Calculated properties

Al₂Au₃Sr₃ (space group P2₁/m)
functional: PBEsol
N(E) within ~0.4 eV of E_F: 0.591 states/eV per atom

6R-TaS₂, Hf replacing Ta (site 1 of 2), 1 out of 8
functional: r2SCAN
remark: doubtful: the cells may differ in a second way, such as a distortion that only some of them made, so their differences needn't come from the stated change
N(E) within ~0.4 eV of E_F: 0.429 states/eV per atom